DFT results

orthorhombic ordered Mg₀.₄Cd₀.₆O (space group Imm2); r²SCAN; E_f -1.85 eV atom⁻¹
BaMnP2O7 (space group P-1); HSE; E_f -2.69 eV atom⁻¹
monoclinic MgCu₅ (space group C2/m); HSE (remark: doubtful: it includes the strain energy of another functional's geometry); E_f -0.03 eV atom⁻¹
tetragonal CeFe₂P₂ (space group I4/mmm); GGA-PBEsol; E_f -1.10 eV atom⁻¹
monoclinic Tl₅BiSe₄ (space group C2/m); PET-OMat-S (machine-learned potential); E_f -0.39 eV atom⁻¹
tetragonal V₅CoPt₄ (space group P4/mmm); r²SCAN; E_f -0.49 eV atom⁻¹
monoclinic ordered Ta₂Mo₀.₅W₀.₅O₆ (space group C2/m); r²SCAN; E_f -2.49 eV atom⁻¹
InAlSe2 (space group Pnma); LAK (remark: doubtful: it includes the strain energy of another functional's geometry); E_f -0.73 eV atom⁻¹
monoclinic ordered Ba₀.₅Sr₁.₅Zn (space group C2/m); GGA-PBEsol; E_f -0.10 eV atom⁻¹
orthorhombic H₄Hg₂N₂BrCl (space group Pmm2); SG4 (remark: doubtful: it includes the strain energy of another functional's geometry); E_f -0.34 eV atom⁻¹
trigonal ordered Sc₀.₃₇₅In₀.₂₅Al₀.₃₇₅N (space group P3m1); DFT-LDA (remark: doubtful: it includes the strain energy of another functional's geometry); E_f -1.34 eV atom⁻¹
ScTi3 (space group Cmcm); TM (remark: doubtful: it includes the strain energy of another functional's geometry); E_f 0.06 eV atom⁻¹
orthorhombic Pd₅AuInSb (space group Amm2); DFT-LDA; E_f -0.36 eV atom⁻¹
trigonal ordered CsLaS₀.₅Se₁.₅ (space group P3m1); r2SCAN+D3(BJ)-ATM; E_f -2.14 eV atom⁻¹
monoclinic SrTa₂O₆ (space group C2/m); r2SCAN+rVV10; E_f -3.27 eV atom⁻¹
tetragonal Hf₃SnTe₄ (space group I4mm); r²SCAN (remark: doubtful: it includes the strain energy of another functional's geometry); E_f -0.52 eV atom⁻¹
monoclinic Ag₂Zn₂TeO₆ (space group C2/m); GGA-PBEsol; E_f -0.93 eV atom⁻¹
monoclinic Bi₂Sb₄S₃Te₆ (space group Cm), free-standing 2D crystal, 1-layer slab; rVV10; E_f -0.14 eV atom⁻¹
monoclinic CsCOF₃ (space group P2₁/c); GGA-PBEsol; E_f -2.08 eV atom⁻¹
orthorhombic Pd₂Ni (space group Immm); HSE (remark: doubtful: it includes the strain energy of another functional's geometry); E_f -0.19 eV atom⁻¹
Cd3HgS2Se2 (space group R3m); DFT-LDA (remark: doubtful: it includes the strain energy of another functional's geometry); E_f -0.48 eV atom⁻¹
alpha-RuI₃ (space group R3̄), free-standing 2D crystal, 1-layer slab; TM (remark: doubtful: it includes the strain energy of another functional's geometry); E_f -0.29 eV atom⁻¹
orthorhombic CaMgNi₂In₄ (space group Amm2); PET-OMat-S (machine-learned potential); E_f -0.25 eV atom⁻¹
Sr3Al2Ge4 (space group C2/m); PET-OMAD-S (machine-learned potential); E_f -0.54 eV atom⁻¹